Calculated properties

We ran hybrid DFT (HSE06) on Ba2Sc2(B2O5)(BO3)2 (space group C2/c) and found that its calculated VBM–CBM gap is 5.32 eV.
When Ni2Co3Te3O16 (space group Cm) is calculated with r²SCAN+U, the DOS effective mass m_d* of the conduction band is 1.3 m₀, the effective density of states in the conduction band at 300 K is 3.7e+19 cm^-3, the gap to the next-higher conduction band in the same spin channel is 0.49 eV, the opposite-spin CB edge relative to the overall CB minimum is 0.29 eV, the valence-band hole effective mass is 4.2 m₀ and the hole DOS effective mass is 9.0 m₀.
We ran DFT (r2SCAN) on Al2AuNiLa (space group P4/nmm) and found that its main component V_zz of the EFG tensor at La is 4.86 ×10²¹ V/m², its electric field gradient asymmetry η at the lanthanum nucleus is 0.00, its magnitude of the La quadrupole coupling constant is 24.2 MHz, its highest La NQR frequency is 5.19 MHz, its main component V_zz of the EFG tensor at Ni is 1.85 ×10²¹ V/m² and its electric field gradient asymmetry η at the nickel nucleus is 0.00.
When CuNi6Zr2 (space group C2/m) is calculated with DFT (r2SCAN), the unscreened plasma energy of the conduction electrons is 3.16 eV, the lowest unscreened intraband plasma energy over electric-field directions is 2.89 eV, the lowest plasmon excitation energy is 14.24 eV, the negative of the ratio of the real to the imaginary part of the permittivity at 633 nm is 0.33, the absorptance averaged over the solar spectrum in the opaque limit is 36 % and the T_vis of a 10 nm film is 22 %.
When PtRhY2 (space group Fm-3m) is calculated with DFT (r2SCAN), the interband ε_2 at 3 eV is 7.0 and the interband ε_2 at 5 eV is 10.
When AuMgYb (space group Pnma) is calculated with DFT (r2SCAN), the N(E_F) including spin-orbit coupling is 1.41 per eV per atom.
When Sc8RuZn2 (space group C2/m) is calculated with DFT (r2SCAN), the ⟨q_Bader⟩(Sc) is 1.18 e, the ⟨q_Bader⟩(Ru) is -4.03 e and the ⟨q_Bader⟩(Zn) is -2.72 e.
When MnV3 (space group Cmcm) is calculated with DFT (r2SCAN), the main component V_zz of the EFG tensor at Mn is 1.98 ×10²¹ V/m², the electric field gradient asymmetry η at the manganese nucleus is 0.73, the magnitude of the Mn quadrupole coupling constant is 15.8 MHz and the highest Mn NQR frequency is 4.38 MHz.
We ran r²SCAN+rVV10 shifted to the HSE06 gap on KUH2Br8 (space group P-1) and found that its RI at 589 nm (vibration direction 25° from a) is 1.88, its refractive index at 589 nm in a direction 31° from the b axis is 1.89 and its RI at 589 nm (59° from the c axis) is 1.95.
We ran r²SCAN+rVV10 on TlCeCuSe3 (space group Cmcm) and found that its Tl 6s electron count per atom (filled states) is 1.9, its VBM-referenced center of mass of the occupied Tl 6s partial DOS is -4.40 eV, its Tl 6p electron count per atom (filled states) is 0.9, its Ce 5d electron count per atom (filled states) is 2.2, its Ce 4f electron count per atom (filled states) is 1.1 and its VBM-referenced center of mass of the occupied Ce 4f partial DOS is -0.87 eV.
When Li3Ni2C4O12 (space group P1) is calculated with r²SCAN+U shifted to the HSE06 gap, the refractive index at 589 nm in a direction 40° from the b axis is 1.53, the RI at 589 nm (vibration direction 30° from a) is 1.72 and the RI at 589 nm (30° from the c axis) is 2.48.
When CoNiAsO6 (space group P-31c) is calculated with r²SCAN+U, the magnetization is 0.55 T and the DOS spin polarization at E_F is -100 %.
When Cd(CH4N2S)2(SCN)2·2H2O (space group P-1) is calculated with r²SCAN+rVV10, the E_above_hull is 88 meV atom⁻¹, the E_coh per atom is 4.05 eV/atom and the theoretical density is 2.06 g/cc.
We ran r²SCAN+rVV10 shifted to the HSE06 gap on BAsO3 (space group P-1) and found that its refractive index at 589 nm in a direction 27° from the b axis is 1.75, its RI at 589 nm (39° from the c axis) is 1.86 and its RI at 589 nm (vibration direction 29° from a) is 1.88.
When CuPt2Ti (space group I4/mmm) is calculated with DFT (r2SCAN), the N(E_F) including spin-orbit coupling is 0.44 per eV per atom and the cohesive energy including spin-orbit coupling is 5.51 eV/atom.
We ran r²SCAN+rVV10 on C21H12F3NO3 (space group P-1) and found that its main component V_zz of the EFG tensor at N is -7.14 ×10²¹ V/m², its electric field gradient asymmetry η at the nitrogen nucleus is 0.24, its magnitude of the N quadrupole coupling constant is 3.53 MHz and its highest N NQR frequency is 2.85 MHz.